- Mn2Ba3S6 [Fmmm]: PBEsol N(E) within ~0.4 eV of EF 0.327 states/eV per atom, spin polarization P close to the Fermi level 71.08 %, largest local spin magnetic moment μ_spin 3.413 μ_B
- Al6Cu2RuCo3 [I4mm]: r²SCAN cell volume per atom 12 Å^3/atom
- Na2H4AlO4Cl [P4/nmm], neutral aluminum-site vacancy, 48-atom cell: PBEsol calculated maximum gap around the Fermi energy 2.223 eV, calculated E_LUMO − E_HOMO 0.333 eV
- NiIr2(001) surface [Pnma], 7.9 Å film: PBEsol N(E) within ~0.2 eV of EF 1.712 states/eV per atom